DFT results

HSE12s predicts that the (10-10) surface of SrLa2 [P-3m1] (16.4 Å film) (remark: doubtful: it includes the strain energy of another functional's geometry) has an E_surf of 0.62 J m⁻².